Calculated properties

## Ti5Ge2As2 in Cmce
r2SCAN meta-GGA results
optical reflectivity R at 450 nm: 43 %
optical reflectivity R at 550 nm: 42 %
optical reflectivity R at 633 nm: 47 %
optical reflectivity R at 650 nm: 48 %

## Au4NbTa in Cmmm
r2SCAN meta-GGA results
optical reflectivity R at 450 nm: 50 %
optical reflectivity R at 550 nm: 47 %
optical reflectivity R at 633 nm: 64 %
optical reflectivity R at 650 nm: 66 %

## In7Ga5 in Pmm2
r2SCAN meta-GGA results
optical reflectivity R at 450 nm: 91 %
optical reflectivity R at 550 nm: 91 %
optical reflectivity R at 633 nm: 91 %
optical reflectivity R at 650 nm: 91 %

## LuGe2 in Cmcm
r2SCAN meta-GGA results
optical reflectivity R at 450 nm: 49 %
optical reflectivity R at 550 nm: 52 %
optical reflectivity R at 633 nm: 59 %
optical reflectivity R at 650 nm: 60 %

## Sn4PtRhCa2 in Amm2
r2SCAN meta-GGA results
optical reflectivity R at 450 nm: 49 %
optical reflectivity R at 550 nm: 49 %
optical reflectivity R at 633 nm: 48 %
optical reflectivity R at 650 nm: 48 %

## Au3IrSr2Ge4 in P-4m2
r2SCAN meta-GGA results
optical reflectivity R at 450 nm: 42 %
optical reflectivity R at 550 nm: 50 %
optical reflectivity R at 633 nm: 61 %
optical reflectivity R at 650 nm: 63 %

## Ir9NiTi2 in P4/mmm
r2SCAN meta-GGA results
optical reflectivity R at 450 nm: 65 %
optical reflectivity R at 550 nm: 65 %
optical reflectivity R at 633 nm: 63 %
optical reflectivity R at 650 nm: 63 %

## GaNiGe in R-3m
r2SCAN meta-GGA results
optical reflectivity R at 450 nm: 66 %
optical reflectivity R at 550 nm: 48 %
optical reflectivity R at 633 nm: 42 %
optical reflectivity R at 650 nm: 44 %

## Ba2ZnGa4Si3 in P-4m2
r2SCAN meta-GGA results
optical reflectivity R at 450 nm: 57 %
optical reflectivity R at 550 nm: 59 %
optical reflectivity R at 633 nm: 60 %
optical reflectivity R at 650 nm: 60 %

## AlAuAg in I4mm
r2SCAN meta-GGA results
optical reflectivity R at 450 nm: 64 %
optical reflectivity R at 550 nm: 64 %
optical reflectivity R at 633 nm: 69 %
optical reflectivity R at 650 nm: 71 %

## Ga4Ag3 in P-1
r2SCAN meta-GGA results
optical reflectivity R at 450 nm: 77 %
optical reflectivity R at 550 nm: 76 %
optical reflectivity R at 633 nm: 76 %
optical reflectivity R at 650 nm: 76 %

## Ni9Mn2Zr in P4/mmm
r2SCAN meta-GGA results
optical reflectivity R at 450 nm: 58 %
optical reflectivity R at 550 nm: 61 %
optical reflectivity R at 633 nm: 59 %
optical reflectivity R at 650 nm: 57 %

## In2Au2PdNiZr2 in P-4m2
r2SCAN meta-GGA results
optical reflectivity R at 450 nm: 45 %
optical reflectivity R at 550 nm: 44 %
optical reflectivity R at 633 nm: 44 %
optical reflectivity R at 650 nm: 45 %

## ZrNb5 in Cmmm
r2SCAN meta-GGA results
optical reflectivity R at 450 nm: 53 %
optical reflectivity R at 550 nm: 52 %
optical reflectivity R at 633 nm: 59 %
optical reflectivity R at 650 nm: 61 %

## Th6As2P3S in C2/m
r²SCAN+rVV10 results
optical reflectivity R at 450 nm: 24 %
optical reflectivity R at 550 nm: 18 %
optical reflectivity R at 633 nm: 32 %
optical reflectivity R at 650 nm: 37 %

## La2ScRh4As3 in P-4m2
r2SCAN meta-GGA results
optical reflectivity R at 450 nm: 51 %
optical reflectivity R at 550 nm: 44 %
optical reflectivity R at 633 nm: 45 %
optical reflectivity R at 650 nm: 46 %

## ZnMg3Y4 in P4/mmm
r2SCAN meta-GGA results
optical reflectivity R at 450 nm: 51 %
optical reflectivity R at 550 nm: 52 %
optical reflectivity R at 633 nm: 54 %
optical reflectivity R at 650 nm: 54 %

## Al3OsU2 in P63/mmc
r2SCAN meta-GGA results
optical reflectivity R at 450 nm: 56 %
optical reflectivity R at 550 nm: 60 %
optical reflectivity R at 633 nm: 59 %
optical reflectivity R at 650 nm: 59 %

## ZnHf2N in R-3m
r2SCAN meta-GGA results
optical reflectivity R at 450 nm: 54 %
optical reflectivity R at 550 nm: 55 %
optical reflectivity R at 633 nm: 54 %
optical reflectivity R at 650 nm: 54 %

## Tc2Sr2Ge2N in C2/m
r2SCAN meta-GGA results
optical reflectivity R at 450 nm: 42 %
optical reflectivity R at 550 nm: 44 %
optical reflectivity R at 633 nm: 46 %
optical reflectivity R at 650 nm: 46 %

## tin ditelluride in R-3m
r²SCAN+rVV10 results
optical reflectivity R at 450 nm: 31 %
optical reflectivity R at 550 nm: 45 %
optical reflectivity R at 633 nm: 48 %
optical reflectivity R at 650 nm: 49 %

## Y2Pt4InAl3 in P-4m2
r2SCAN meta-GGA results
optical reflectivity R at 450 nm: 34 %
optical reflectivity R at 550 nm: 58 %
optical reflectivity R at 633 nm: 61 %
optical reflectivity R at 650 nm: 62 %

## NbAuZn2 in P4/mmm
r2SCAN meta-GGA results
optical reflectivity R at 450 nm: 51 %
optical reflectivity R at 550 nm: 49 %
optical reflectivity R at 633 nm: 56 %
optical reflectivity R at 650 nm: 58 %

## Cu3Pd3Sc2 in Pmmm
r2SCAN meta-GGA results
optical reflectivity R at 450 nm: 54 %
optical reflectivity R at 550 nm: 55 %
optical reflectivity R at 633 nm: 52 %
optical reflectivity R at 650 nm: 51 %

## Cu2Pd7Ca3 in R-3m
r2SCAN meta-GGA results
optical reflectivity R at 450 nm: 52 %
optical reflectivity R at 550 nm: 60 %
optical reflectivity R at 633 nm: 63 %
optical reflectivity R at 650 nm: 63 %

## Ba2Zn6Ge3 in P-62m
r2SCAN meta-GGA results
optical reflectivity R at 450 nm: 57 %
optical reflectivity R at 550 nm: 54 %
optical reflectivity R at 633 nm: 52 %
optical reflectivity R at 650 nm: 50 %

## Zn2PtPd9 in P4/mmm
r2SCAN meta-GGA results
optical reflectivity R at 450 nm: 61 %
optical reflectivity R at 550 nm: 67 %
optical reflectivity R at 633 nm: 72 %
optical reflectivity R at 650 nm: 72 %

## Ir2ErSi2 in I4/mmm
r2SCAN meta-GGA results
optical reflectivity R at 450 nm: 45 %
optical reflectivity R at 550 nm: 46 %
optical reflectivity R at 633 nm: 52 %
optical reflectivity R at 650 nm: 52 %

## InPd3Sr2Sb4 in P-4m2
r²SCAN+rVV10 results
optical reflectivity R at 450 nm: 41 %
optical reflectivity R at 550 nm: 40 %
optical reflectivity R at 633 nm: 42 %
optical reflectivity R at 650 nm: 43 %

## PdNi3Zr4 in Pmm2
r2SCAN meta-GGA results
optical reflectivity R at 450 nm: 50 %
optical reflectivity R at 550 nm: 53 %
optical reflectivity R at 633 nm: 54 %
optical reflectivity R at 650 nm: 54 %

## GaNiMg14 in Amm2
r2SCAN meta-GGA results
optical reflectivity R at 450 nm: 86 %
optical reflectivity R at 550 nm: 85 %
optical reflectivity R at 633 nm: 84 %
optical reflectivity R at 650 nm: 84 %

## OsZrSi in Pnma
r2SCAN meta-GGA results
optical reflectivity R at 450 nm: 47 %
optical reflectivity R at 550 nm: 48 %
optical reflectivity R at 633 nm: 49 %
optical reflectivity R at 650 nm: 49 %